{"formula": "glassy InGaZnO4", "case": "O atom (neighbours Ga at 1.96 Å (which has 5 O), Zn at 1.97 Å (4 O), In at 2.11 Å (6 O), In at 2.23 Å (6 O)), no defects, quench #2, broadening = 1 eV, energy calibrated to expt. ZnO peak", "xc": "r2SCAN with half a core hole", "remark": "such values missed their lab check; a learned potential made the glass", "O K-edge onset energy (σ = 0.25 Mb) [eV]": 532.26, "spectral centroid E_c of the oxygen K-edge absorption in the range 528 to 548 eV [eV]": 538.89, "location of the 1st of 3 maxima in the O K-edge absorption cross-section [eV]": 534.5, "O K-edge absorption peak energy (2nd of 3 peaks) [eV]": 539.1, "O K-edge XAS peak energy E_peak (3rd of 3) [eV]": 541.2}